Simulation summary

matteuccite (NaHSO4·H2O), (010) surface plane, O (out of HO) termination above H (out of HO) and H | r²SCAN | surface energy: 0.22 J/m2
ErFe2Si2 [I4/mmm, #139], (101) surface plane, a half layer of Er termination above Fe | r²SCAN | surface energy: 2.04 J/m2
α-ZrSi [Pnma], (100) surface, ending in Zr over Si | r²SCAN | surface energy: 2.46 J/m2
cubic Laves phase HfCo2, (100) surface plane, a half layer of Hf termination above 2 Co | r²SCAN | surface energy: 2.59 J/m2